* NbRu4Sn3 (space group I4/mmm): DFT (r2SCAN) ⟨μ_spin(Ru)⟩ including induced moments 0.23 Bohr magnetons
* NiCu2O4 (space group C2/c, #15): r2SCAN+U (remark: Some of its fitted couplings may be false, so none of these values can be relied on) ⟨μ_spin(Ni)⟩ including induced moments 2 Bohr magnetons
* RuCrGaO6 (space group P4_2nm, #102): DFT (r2SCAN) ⟨μ_spin(Cr)⟩ including induced moments 1.96 Bohr magnetons, ⟨μ_spin(Ru)⟩ including induced moments 2.62 Bohr magnetons
* FeCuKCl5 (space group C2/c, #15): r2SCAN+U+rVV10 ⟨μ_spin(Cu)⟩ including induced moments 0.90 Bohr magnetons, ⟨μ_spin(Fe)⟩ including induced moments 4.1 Bohr magnetons